formula; space group; functional; result
CaAu2GeS2Se2; C2, no. 5; PBEsol; lowest optical phonon at the zone centre (negative if imaginary) 25.07 cm⁻¹
ZrRu6Si4; P-6m2, no. 187; r2SCAN+rVV10; energy of formation -0.60 eV/atom
WNi3; Pm-3n; MS1; density of states within about 0.2 eV of the Fermi level 0.271 states/eV per atom
InAsSSe3; P1, no. 1; TM; mean electron mass 0.64 m_e